First-principles data

UAu2 in Cmmm, #65, +3% biaxial strain in the (001) plane, other dimensions held
functional: DFT-LDA
computed VBM–CBM gap: 0.0 eV

Pd5Ag2Cu2Sn3 in Imm2, #44, +1.2% uniaxial strain along [001]
functional: HSE06 hybrid DFT
density of states within about 0.4 eV of the Fermi energy: 0.294 states/eV per atom

Zr3PtS6Se2 in P3m1, #156, -3% biaxial strain in the (0001) plane
functional: r²SCAN+D3(BJ)
total energy per atom referenced to zero strain: 23.38 meV atom⁻¹
average of the two in-plane principal stresses (tension taken as positive): -5.645 GPa

Ga5AlP3As3 in P3m1, #156
functional: r2SCAN meta-GGA
volume per atom: 22 Å³/atom

Tl2SCl4Br2 in I4/mmm, #139, on the lattice of Cs2SCl4Br2
functional: r2SCAN meta-GGA
harmonic average of the effective mass of holes over crystal directions: 1.833 m_e

C8H4N2S2 in P21/c, #14, at 3 GPa
functional: r²SCAN+D3(BJ)
harmonic average of the effective mass of holes over crystal directions: 1.878 m_e

YLuAl2O6 in P-3m1, +2% uniaxial strain along [1-100]
functional: TASK
electron effective mass: 0.44 m_e

PuRhGa in P-62m, #189
functional: BLYP+SOC
remark: not the ground state
density of states within about 0.2 eV of the Fermi energy: 2.089 states/eV per atom
maximum local spin moment: 4.487 Bohr magnetons
magnitude of the largest atomic orbital magnetic moment: 2.413 Bohr magnetons